First-principles data

Compound; Space group; System; expt.; Method; Remark; Mean electron mass [electron masses]
MgScAlTe4; I-4; +1% uniaxial strain along [110]; -; r2SCAN; -; 0.58
C18H10Cl2O2S2; P-1; at 3 GPa; -; rVV10; doubtful; 4.42
Lu2ZnPtO6; C2/m; on the lattice of La2ZnPtO6; -; r2SCAN; -; 2.12
C6H3Cl3; C2/c; -0.8% biaxial strain in the (001) plane; -; rVV10; doubtful; 1.16
LaBi2O4Cl; P4/mmm; +0.5% biaxial strain in the (001) plane; -; HISS; -; 0.30
Zn8SSe2Te5; Pmm2; -; -; PBEsol; -; 0.09
SbAlI6; C2/m; -; -; rev-vdW-DF2; -; 0.99
BiAsSe3; P21/m; -; -; PBEsol; -; 0.24
PS3F; Pc; +3.6% biaxial strain in the (100) plane, other dimensions held; -; rev-vdW-DF2; -; 1.39
germanium tetrafluoride (GeF4); C2/c; +2% biaxial strain in the (010) plane; -; rVV10; -; 0.72
Mo2O2ICl7; P1; -; -; HLE17; -; 1.69
C16H4Cl4N4; P-1; +1% biaxial strain in the (010) plane, other dimensions held; -; HSE06+D3(BJ); -; 4.60
tin monoxide (SnO); Cmce; at 6 GPa; -; HSE06+D3; -; 0.24
zinc telluride (ZnTe); P6422; -2% biaxial strain in the (10-10) plane; unstrained ZnTe (cubic, F-43m): electron mass 0.122 m_e; HSE06; -; 0.09
trigonal selenium; -; -; -; SCAN+rVV10; doubtful: it relaxed to a cell whose proportions differ from the given one's by over 8%; 0.21
scheelite-type calcium selenate; -; -; -; PBEsol; -; 0.54